compound  symmetry  method  result
Mn7(PO4)6  P-1, triclinic  r2SCAN+U  second-order elastic constant C24 -29.5 GPa; second-order elastic constant C25 -7.1 GPa; second-order elastic constant C26 12.8 GPa; second-order elastic constant C34 -33.3 GPa; second-order elastic constant C35 10.1 GPa; second-order elastic constant C36 -5.4 GPa
Sc3Ti5N8  R-3m  r2SCAN  second-order elastic constant C11 518 GPa; second-order elastic constant C12 133 GPa; second-order elastic constant C13 139 GPa; second-order elastic constant C33 517 GPa; second-order elastic constant C44 200 GPa; second-order elastic constant C14 -9.3 GPa